[HSE06, corrected for spin-orbit coupling] tetragonal AuCsCl3 perovskite: calculated least direct gap = 1.82 eV
[vdW-DF-cx] corundum-type Mg4Ta2O9 (P-3c1): calculated least direct gap = 4.29 eV